Calculated properties

Sn5STe4 (R-3m, #166)
functional: DFT (PBEsol)
second-order elastic constant C44: 50.00 GPa
Hill-averaged Poisson ratio: 0.251
polycrystalline longitudinal elastic wave velocity vl: 3.712 km/s
polycrystalline transverse sound velocity: 2.140 km/s
Debye temperature derived from elastic moduli: 229.2 K

TaTi2O6 (P42/mnm), (001) surface, 13.4 Å film
functional: BLYP
WF: 2.9 eV

intermetallic Ca6AgGa5 (Cmmm, #65)
functional: DFT (PBEsol)
Debye temperature derived from elastic moduli: 296.8 K

Au8Al (I4/mmm)
functional: SevenNet-l3i5 (machine-learned potential)
V/N: 18 Å^3/atom